Calculations on cubic Pb₂AlTaO₆ in Fm3̄m, #225 with SevenNet-0+D3(BJ) (machine-learned potential) yield a bulk modulus of 186 GPa. Calculations on tetragonal Sc₂ZrCu₃ in P4/mmm, #123 with MACE-MPA-0 (machine-learned potential) yield a Hill shear modulus of 40.27 GPa, a Hill-averaged Young's modulus of 104.8 GPa, a c11 of 126.3 GPa, a c12 of 64.46 GPa, a c13 of 69.59 GPa and a c33 of 135.8 GPa.